formula; system; theory; remark; result
2H-phase WS₂ (P63/mmc) with 2.08% C-for-S substitution (dopant concentration 7.7×10²⁰ cm⁻³); periodically doped bulk layered solid, neutral dopants, cell held at the pristine r2SCAN+rVV10 size and shape, no spin-orbit interaction; HSE06 on r²SCAN+rVV10 geometries; not checked against measurements; "shift with doping of the lowest-lying state of the split conduction band minimum (CBM) 0.031 eV; unfolded spectral weight of the lowest component of the split conduction band minimum 61 %; doping-induced shift of the second-lowest level of the split conduction band edge 0.106 eV; spectral weight carried by the second-lowest level arising from the conduction-band-edge splitting 21 %; energy shift upon doping of the third-lowest level of the split conduction band minimum 0.335 eV; spectral weight of the third-lowest split conduction-band-edge level 9 %"
I-doped 2H-WS₂ (P63/mmc, 6.25% of S sites substituted, 2.3×10²¹ cm⁻³); periodically doped bulk layered solid, neutral dopants, cell held at the pristine r2SCAN+rVV10 size and shape, no spin-orbit interaction; LAK on r²SCAN+rVV10 geometries; not checked against measurements; "shift with doping of the lowest-lying state of the split conduction band minimum (CBM) -0.495 eV; unfolded spectral weight of the lowest component of the split conduction band minimum 28 %; doping-induced shift of the second-lowest level of the split conduction band edge -0.144 eV; spectral weight carried by the second-lowest level arising from the conduction-band-edge splitting 55 %"
cubic BN (F-43m) with S/(S+N) = 3.12% (2.7×10²¹ cm⁻³); neutral dopants in a periodic supercell, undoped r2SCAN lattice parameters, without SOC; r2SCAN meta-GGA; not checked against measurements; "shift with doping of the lowest-lying state of the split conduction band minimum (CBM) -0.299 eV; unfolded spectral weight of the lowest component of the split conduction band minimum 33 %; doping-induced shift of the second-lowest level of the split conduction band edge -0.217 eV; spectral weight carried by the second-lowest level arising from the conduction-band-edge splitting 66 %"
AlN (P63mc) with Se on 2.78% of the N sites (1.3×10²¹ cm⁻³); periodic array of neutral dopants, at the undoped r2SCAN lattice, site symmetry m, no spin-orbit coupling; TASK on r²SCAN geometries; not checked against measurements; "doping-induced shift of the lowest sublevel of the split conduction band edge (majority spin) -1.783 eV; lowest majority-spin CBM sublevel spectral weight 12 %; majority-spin energy shift due to doping of the second-lowest-lying level of the split conduction band bottom 0.037 eV; percentage spectral weight of the second-lowest split CBM level, majority-spin channel 75 %"
AlAs (F-43m) with C replacing 3.12% of the As atoms (6.8×10²⁰ cm⁻³); neutral dopants in a periodic supercell, undoped r2SCAN lattice parameters, without SOC; TASK on r²SCAN geometries; not checked against measurements; "shift with doping of the lowest-lying state of the split conduction band minimum (CBM) -0.005 eV; unfolded spectral weight of the lowest component of the split conduction band minimum 66 %; doping-induced shift of the second-lowest level of the split conduction band edge 0.126 eV; spectral weight carried by the second-lowest level arising from the conduction-band-edge splitting 32 %"
3C-SiC (F-43m) with Tl on 6.25% of the C sites (3.0×10²¹ cm⁻³); periodic array of neutral dopants, at the undoped r2SCAN lattice, no spin-orbit coupling; HSE06 on r²SCAN geometries; "not checked against measurements; the conduction band edge is ill-defined"; "shift with doping of the lowest-lying state of the split conduction band minimum (CBM) -0.858 eV; unfolded spectral weight of the lowest component of the split conduction band minimum 27 %; doping-induced shift of the second-lowest level of the split conduction band edge 0.421 eV; spectral weight carried by the second-lowest level arising from the conduction-band-edge splitting 61 %"
InSb (F-43m) with Si replacing 3.12% of the In atoms (4.5×10²⁰ cm⁻³); neutral dopant repeated periodically, cell clamped at the dopant-free r2SCAN+rVV10 lattice, SO coupling ignored; r2SCAN meta-GGA; "not checked against measurements; the doped cell's gap is inverted"; "shift with doping of the lowest-lying state of the split conduction band minimum (CBM) -0.157 eV; unfolded spectral weight of the lowest component of the split conduction band minimum 89 %; doping-induced shift of the second-lowest level of the split conduction band edge 0.490 eV; spectral weight carried by the second-lowest level arising from the conduction-band-edge splitting 8 %"
Mn-substituted 4H-SiC (P63mc, 2.78% of Si atoms replaced, dopant density 1.3×10²¹ cm⁻³); r2SCAN cell dimensions of the dopant-free crystal, periodic neutral dopants, k site 4-fold coordinated by C, local point group 3m, spin-orbit effects excluded; TASK on r²SCAN geometries; "not checked against measurements; another form is close in energy, and other methods may prefer it"; "doping-induced energy shift of the lowest sublevel of the split minority-spin conduction band minimum -0.178 eV; spectral weight w of the lowest-lying sublevel of the minority-spin conduction-band edge 53 %; shift of the second-lowest minority-spin CBM-derived level upon doping 0.131 eV; spectral weight of the second-lowest minority-spin level derived from the conduction-band edge 33 %"